Formula; Symmetry; Method; Formation energy from the elements [eV/atom]; experiment
CsNi2F6; Fd-3m, no. 227; r²SCAN+U; -2.37; -
zinc azide; P21/c, no. 14; r²SCAN+rVV10; 0.35; Zn(N3)2 (phase not stated): formation enthalpy = 52 kcal/mol (298.15 K)
K2MnF5·H2O; P21/m; r²SCAN+U; -2.49; -
CuPt2F12; P-1, no. 2; r²SCAN+rVV10; -1.49; -
CuRu2(P2O7)2; P-1, no. 2; r2SCAN meta-GGA; -1.84; -
Ti2OF5; Imm2; r²SCAN+U; -3.57; -
AgMg(SO4)2; P21/c; r2SCAN meta-GGA; -1.58; -
Rb2LaNb2O7Cl; P4/mmm, no. 123; r2SCAN meta-GGA; -2.95; -
lithium hexafluororhodate(IV); P42/mnm, no. 136; r2SCAN meta-GGA; -2.42; -
Sr3Te4O11; P-1, no. 2; r2SCAN meta-GGA; -1.96; -
NaAg3O2; Ibam, no. 72; r2SCAN meta-GGA; -0.57; -
Sr7H12Cl2; P-6, no. 174; r2SCAN meta-GGA; -1.00; -
GaV3O8; Cm, no. 8; r²SCAN+U; -2.33; -
Cd2ZnO3; Imm2; r2SCAN meta-GGA; -1.31; -
Ge(SO4)2; C2/c; r²SCAN+rVV10; -1.37; -
12R-Cs2NaCrF6; -; r²SCAN+U; -3.14; -